First-principles data

Compound  System  Method  Remark  ΔEB(Co 2p3/2) relative to the substrate line [eV]
pristine Co(0001)  surface Co atom (bonded to 9 Co, and to I of the adsorbate; 0.1 Å above the adsorbate-free surface's top heavy atom; one of 3 alike) beside reacted EtI (split into C2H5 (on Co) and I (on Co)), surface concentration Γ = 1.19 nm⁻²  RPBE ΔSCF on r2SCAN+rVV10 geometries  its lab check passed, but had no case like this; other products may be lower; about the mean of a spin-split line  -0.19